Crystal & Method & Remark & E_segr vs the solute in its ground-state site in bulk Rh (<0 = bound) [eV] \\
\hline
diffusion of Mg along the boundary of a Σ7 (321)[-111] symmetric tilt bicrystal of fcc Rh & RPBE & the same calculation in r2SCAN missed its lab check & -0.18 \\